First-principles data

We ran ωB97M-V//r²SCAN+rVV10 on the etch step (*Si)2(*SiH)GeF + HF(g) → (*Si)(*SiH)GeF2 + *SiH (HF breaking the Ge-Si back bond; Ge in place of the reacting Si atom) on Si(100)-(2×1):H with one H on each dimer atom (1.18 nm^2 surface supercell) (remark: r2SCAN+rVV10 missed its lab check on barriers) and found that its activation barrier (from the adsorbed state) is 2.11 eV, its transition-state energy (relative to the separated reactants) is 1.56 eV and its reverse barrier is 1.60 eV.
When the reaction Ru(tmm)(CO)3 → Ru(tmm)(CO)2* + CO (Ru(tmm)(CO)3 = tricarbonyl(trimethylenemethane)ruthenium) on a-SiO2 in the dried state (surface concentration of free OH: 1.4/nm²) with Si sites that are strained and exposed (simulation cell cross-section 1.45 nm²) is calculated with r²SCAN+rVV10 (remark: this method missed its lab check on barriers; a lower path may exist; one patch of a glass that a learned potential made; the slab has a lower form), the activation barrier (from the adsorbed state) is 1.85 eV and the transition-state energy (relative to the separated reactants) is 1.14 eV.
When the reaction N-H* + GeH4 → N-GeH3* + H2 on amorphous Si3N4 with 4.3 NH2 and 4.3 NH per nm² (1.16 nm² cell) is calculated with ωB97M-V//r²SCAN+rVV10 (remark: r2SCAN+rVV10 missed its lab check on barriers; its edge-sharing tetrahedra may be unusually reactive; one patch of a glass that a learned potential made; the slab has a lower form), the activation barrier (from the adsorbed state) is 2.09 eV and the transition-state energy (relative to the separated reactants) is 1.70 eV.
When the reaction O-H* + SiPh(OMe)3 → O-SiPh(OMe)2* + MeOH (SiPh(OMe)3 = trimethoxy(phenyl)silane) on amorphous HfO2 with 6.7 OH per nm² (1.19 nm² cell) is calculated with ωB97M-V//r²SCAN+rVV10 (remark: r2SCAN+rVV10 missed its lab check on barriers; includes a surface proton's move; one patch of a glass that a learned potential made; the saddle covers only part of the step), the activation barrier (from the adsorbed state) is 0.75 eV.
We ran HSE06-D3(BJ)//r²SCAN+rVV10 on the etch step (*Ge)2(*GeH)GeH + HF(g) + H2O(g) → (*Ge)(*GeH)GeHF + *GeH + H2O(g) (HF breaking the Ge-Ge back bond, with H2O as the proton's relay) on H-terminated Ge(100)-(2×1) (one H per dimer atom) (supercell cross-section 1.28 nm²) (remark: r2SCAN+rVV10 missed its lab check on barriers) and found that its activation barrier (from the adsorbed state) is 1.95 eV, its transition-state energy (relative to the separated reactants) is 1.23 eV and its reverse barrier (from the adsorbed products) is 1.12 eV.
When the reaction SiH2(g) → SiH2* (addition to dangling bonds; the Si atom bridges the two sites) at neighbouring atoms of two dimers in one row (bare Ge and bare Ge) on bare silicon (001) wafer surface, 2×1 reconstructed (periodic surface cell, 2.36 nm²) is calculated with r²SCAN+rVV10 (remark: this method missed its lab check on barriers; a state with two lone dangling bonds may have a lower, spin-polarized form; no saddle was found), the activation barrier (from the start of the path) is 0.00 eV.
When the reaction AsH3(g) → AsH2* + H* (dissociative adsorption; AsH2 goes to the Ga atom and H to the As atom) at two bonded surface atoms (bare Ga and bare As) on unpassivated clean Al0.5Ga0.5As(110) surface (periodic surface cell, 1.36 nm²) is calculated with ωB97M-V//r²SCAN+rVV10 (remark: r2SCAN+rVV10 missed its lab check on barriers; one random arrangement of the alloy), the activation barrier (from the adsorbed state) is 1.54 eV, the transition-state energy (relative to the separated reactants) is 0.86 eV and the reverse barrier is 1.57 eV.
When the reaction HfCp2Me2 → C12H15Hf* + H* (by C-H scission; HfCp2Me2 = bis(cyclopentadienyl)dimethylhafnium) on clean (110) surface of tungsten (simulation cell cross-section 1.13 nm²) is calculated with RPBE//r²SCAN+rVV10 (remark: r2SCAN+rVV10 missed its lab check on barriers; a higher saddle may lie on the way; a lower path may exist; the adsorbed molecule has a nearly broken bond), the activation barrier (from the adsorbed state) is 1.47 eV.
When the reaction Ru(EtCp)(NC4H4) → Ru(EtCp)* + NC4H4* (Ru(EtCp)(NC4H4) = (ethylcyclopentadienyl)(pyrrolyl)ruthenium) on clean (110) surface of molybdenum (simulation cell cross-section 1.12 nm²) is calculated with r²SCAN+rVV10 (remark: this method missed its lab check on barriers; a higher saddle may lie on the way; the adsorbed molecule has a nearly broken bond), the activation barrier (from the adsorbed state) is 0.22 eV.
We ran HSE06-D3(BJ)//r²SCAN+rVV10 on the reaction [C2H5O]* + Mo(PhEt)2 → [C2H5O]Mo(PhEt)* + PhEt (Mo(PhEt)2 = bis(ethylbenzene)molybdenum) at a full inhibitor layer of ethanol (bound by EtOH + OH* → C2H5O* + H2O; 5.4 per nm²) on amorphous Al2O3 with 7.2×10¹⁴ OH/cm² (simulation cell cross-section 1.11 nm²) (remark: not checked against measurements; an unconfirmed saddle; crowded by its periodic images; one patch of a glass that a learned potential made; the slab has a lower form) and found that its activation barrier (from the adsorbed state) is 3.05 eV.